Computed values

* low-density amorphous structure of InGaZnO4 at 5.53 grams per cubic centimetre, Zn atom (bonded to 4 O and 1 H; to 4 O without the defect; 1.88 Å from the defect) at interstitial H (charge -1; as H on metal; nearest metals Zn at 1.7 Å, Zn at 1.9 Å, Zn at 2.1 Å, Ga at 2.7 Å and Zn at 2.7 Å): DFT-r2SCAN (remark: not checked against measurements; a learned potential made the glass; usually not the lowest form at this charge; without the cell's charged background, about 0.2 eV higher per unit of positive charge; with the core hole its sign may differ) Zn 1s binding energy shift without final-state effects, relative to the Zn average in the defect-free film -0.10 eV, Zn 1s BE shift (initial state only, same atom, defective minus pristine) -0.11 eV